{"formula": "bare Cu(111) versus methylated amorphous SiO2 (a model of SiOCH), with 2.8 Si-CH3 and 1.4 OH per nm²", "case": "initial uptake of (diisopropylamino)silane after the inhibitor aniline (100 Pa; a full layer wherever it stays), precursor at 10 Pa", "xc": "transition-state theory on rev-vdW-DF2//r²SCAN+rVV10 (no better than guessing on published processes)", "remark": "this method missed its lab check on sticking probabilities; first steps on ideal surfaces, not a film's selectivity; one patch of a glass that a learned potential made; the slab may have a lower form; this approach missed its lab check on selectivity; uptake on Cu(111) is rough; uptake on SiOCH is rough", "log10 of the relative uptake rate on Cu(111) versus SiOCH at 150 °C": 3.7, "log10 of the relative uptake rate on Cu(111) versus SiOCH at 250 °C": 4.3, "log10 of the relative uptake rate on Cu(111) versus SiOCH at 350 °C": 4.7}